Computed values

MgV3O7 (space group Pnma); DFT-HSE06 (remark: without scattering by spins); mean lattice thermal conductivity with one isotope of each element at 300 K by the Boltzmann equation in HSE06: 2.68 W/(m K)